[GGA-PBE] Pt4S3Se5 [P3m1, no. 156], V(Pt)^× defect (site 2 of 4), 36-site supercell (remark: doubtful: the average over energy may be far from the value at the Fermi level itself, and can even change the other way): DOS within ~0.4 eV of E_F = 0.314 states/eV per atom
[PET-OMAD-S+D3(BJ) (machine-learned potential)] Be2Br3Cl [Cm, no. 8]: E_form = -1.29 eV per atom